{"formula": "Ti2Pt2GeSi", "sg": "P-4m2, #115", "xc": "PET-OMAD-S (machine-learned potential)", "volume [Å³ per atom]": 16.9}
{"formula": "LaSbAs", "sg": "P-6m2, #187", "xc": "PBEsol", "formation energy [eV per atom]": -0.75}
{"formula": "Ta-Tl compound Ta3Tl", "sg": "P4/mmm, #123", "case": "under an applied pressure of 4.5 GPa", "xc": "r2SCAN", "volume [Å³ per atom]": 18.5}
{"formula": "Mo3SSe3Te2", "sg": "P3m1, #156", "case": "constrained to the Zr3SSe3Te2 lattice", "xc": "LDA", "magnetic moment [μB per atom]": 0.00}
{"formula": "HfNiSi4 (hafnium nickel silicide)", "sg": "C2/m, #12", "xc": "r2SCAN", "density of states within about 0.4 eV of the Fermi level [states/eV per atom]": 0.329, "highest zone-centre vibration of the computed cell [cm⁻¹]": 446.4}
{"formula": "Be3MgSeTe3", "sg": "R3m, #160", "case": "under uniaxial strain of -2.4% in the [0001] direction", "xc": "HSE06", "lattice constant a [Å]": 4.035, "lattice constant c [Å]": 39.40, "density [g/cm³]": 4.601, "mean distance to the nearest neighbour [Å]": 2.382, "shortest distance from Mg to its first shell of neighbours [Å]": 2.652, "longest distance from Mg to its first shell of neighbours [Å]": 2.737}
{"formula": "Hf3SSe5", "sg": "R3, #146", "xc": "r2SCAN+D3(BJ)", "electron effective mass [electron masses]": 0.51}
{"formula": "KBiNb2O6", "sg": "P4mm", "xc": "HSE06", "computed band gap [eV]": 0.00}
{"formula": "Pt3Cu2Ge (platinum copper germanide)", "sg": "Cmmm, #65", "xc": "PBEsol", "density of states within about 0.2 eV of the Fermi level [states/eV per atom]": 0.314, "shear modulus (Hill average) [GPa]": 65.77, "Young's modulus (Hill average) [GPa]": 179.4, "Poisson's ratio (Hill average)": 0.364, "longitudinal speed of sound in a polycrystal [km/s]": 4.403, "transverse speed of sound in a polycrystal [km/s]": 2.037}
{"formula": "Sc2Cl2IBr3", "sg": "P1, #1", "xc": "PET-MAD-S 1.6+D3(BJ) (machine-learned potential)", "volume [Å³ per atom]": 31.3}
{"formula": "CrNi2Ag", "sg": "P4/mmm", "case": "at 5 GPa", "xc": "r2SCAN", "remark": "without LO-TO splitting", "highest zone-center phonon [cm⁻¹]": 317}
{"formula": "indium monochloride", "sg": "Cmcm, #63", "xc": "r2SCAN", "longest distance from Cl to its first shell of neighbours [Å]": 3.151}
{"formula": "TiTa2C3", "sg": "Immm", "xc": "MS2", "density of states within about 0.2 eV of the Fermi level [states/eV per atom]": 0.292}
{"formula": "BaInGeH", "sg": "P3m1, #156", "xc": "vdW-DF-C09", "electron effective mass [electron masses]": 0.11}
{"formula": "bismuth oxyselenide", "sg": "I4/mmm, #139", "case": "under an applied pressure of 10 GPa", "xc": "r2SCAN", "remark": "without LO-TO splitting", "highest zone-center phonon [cm⁻¹]": 484}
{"formula": "LaPdZnSi2", "sg": "I-4m2", "xc": "PBEsol", "computed band gap [eV]": 0.00}
{"formula": "ScZrN (scandium zirconium nitride)", "sg": "P3m1, #156", "xc": "HSE06", "computed band gap [eV]": 0.00}
{"formula": "Al4SiC4", "sg": "P63mc", "case": "+1.5% uniaxial strain along [11-20]", "xc": "r2SCAN", "remark": "without LO-TO splitting", "highest zone-center phonon [cm⁻¹]": 916}
{"formula": "BeCuF4 (beryllium copper fluoride)", "sg": "P2_1/c, #14", "xc": "MVS", "largest spin moment on one atom [μB]": 0.800}
{"formula": "Mg2SnPbS2Se2", "sg": "Cm, #8", "xc": "r2SCAN+rVV10+SOC", "volume [Å³ per atom]": 22.8}
{"formula": "Ba2SrMn2O8 (barium strontium manganese oxide)", "sg": "R-3m, #166", "case": "-0.75% biaxial strain parallel to (0001)", "xc": "MACE-MPA-0 (machine-learned potential)", "lowest optical phonon at the zone centre (negative if imaginary) [cm⁻¹]": -84.94}
{"formula": "rhombohedral Al4C3", "sg": "R-3m", "case": "+3.38% shear strain between [1-100] and [0001]", "xc": "HSE06", "computed smallest direct gap [eV]": 2.909}
{"formula": "CdHgZn2Se4 (cadmium mercury zinc selenide)", "sg": "I-4, #82", "xc": "r2SCAN+D3(BJ)", "volume [Å³ per atom]": 25.3}
{"formula": "CuZn3Te4", "sg": "P-43m", "case": "-2% biaxial strain in the (110) plane", "xc": "LDA", "volume [Å³ per atom]": 25.9}